[DFT (r2SCAN)] tetragonal LuCo5Pd4 in I4/mmm, #139 (remark: the magnetic order is undecided): maximum on-site magnetic moment = 2.13 μB, saturation magnetic polarisation Js = 0.87 T, absolute spin polarisation at the Fermi level = 69 %, energy of the lowest non-ferromagnetic order relative to the ferromagnetic state = 0.0 meV per magnetic atom
[r2SCAN+rVV10] tetragonal MnBe5P4 in I-4, #82: maximum on-site magnetic moment = 3.50 μB, saturation magnetic polarisation Js = 0.00 T, energy of the lowest non-ferromagnetic order relative to the ferromagnetic state = -100 meV per magnetic atom
[DFT (r2SCAN)] AgF3 in P6322: maximum on-site magnetic moment = 0.63 μB
[r2SCAN+U] monoclinic K2Mn3F6 in C2/m, #12: maximum on-site magnetic moment = 4.94 μB, saturation magnetic polarisation Js = 0.00 T, energy of the lowest non-ferromagnetic order relative to the ferromagnetic state = -7 meV per magnetic atom
[r2SCAN+U] orthorhombic TlFeF3 in Cmmm, #65: maximum on-site magnetic moment = 3.49 μB, saturation magnetic polarisation Js = 0.00 T, energy of the lowest non-ferromagnetic order relative to the ferromagnetic state = -35 meV per magnetic atom
[r2SCAN+U+rVV10] Tl3Ni2MnCl9 in Cmmm: maximum on-site magnetic moment = 4.37 μB, saturation magnetic polarisation Js = 0.00 T, energy of the lowest non-ferromagnetic order relative to the ferromagnetic state = -115 meV per magnetic atom
[r2SCAN+U] orthorhombic Cr2O3F in Amm2, #38: maximum on-site magnetic moment = 2.19 μB, saturation magnetic polarisation Js = 0.97 T, absolute spin polarisation at the Fermi level = 100 %, energy of the lowest non-ferromagnetic order relative to the ferromagnetic state = 10 meV per magnetic atom
[DFT (r2SCAN)] Rb2NaMoCl6 in P-6m2: maximum on-site magnetic moment = 1.70 μB, saturation magnetic polarisation Js = 0.00 T, energy of the lowest non-ferromagnetic order relative to the ferromagnetic state = -156 meV per magnetic atom